DFT results

Formula; Symmetry; Theory; Mean local plus induced spin moment per V atom [μ_B]
BaVS3 (barium vanadium sulfide); Cc; DFT (r2SCAN); 1